r2SCAN+D3(BJ) predicts that ZrAl2SrO6 in #123 (at 4 GPa) has a cell volume per atom of 10 Å³/atom.
DFT-PBE predicts that PdCo2 in #164 (-1% biaxial strain in the (0001) plane) has a D(E) averaged from about 0.2 eV below to about 0.2 eV above E_F of 0.804 states/eV per atom, an avg. Fermi velocity v_F of 3.981 10⁵ m/s, a near-E_F spin polarization of -57.07 % and a maximum local spin moment of 1.788 μB.
EAM (force field) predicts that L10 CuNi (-2.4% biaxial strain in the (001) plane) has a lowest Γ-point phonon frequency excluding acoustic modes (imaginary reported as negative) of 175.9 cm-1.
DFT-PBEsol gives SnGe9 in #44 (+2.25% uniaxial strain along [100]) a cell volume per atom of 24 Å³/atom.